DFT results

Within r2SCAN meta-GGA, Al2SiO5 (C2/c) is found to have a magnetic moment of 0.00 μB/atom.

Within r2SCAN+U, GaNi7La16O24F16 (P-1) (remark: the magnetic order is undecided) is found to have a magnetic moment of 0.05 μB/atom.